| compound | symmetry | functional | remark | ΔE<sub>mix</sub> vs. Cmcm Cu<sub>2</sub>O and Cmcm Ag<sub>2</sub>O [meV per atom] |
|---|---|---|---|---|
| orthorhombic AgCuO | Cmcm | r²SCAN+D4 | doubtful: the cell and its end members may not have kept one structure | -88.98 |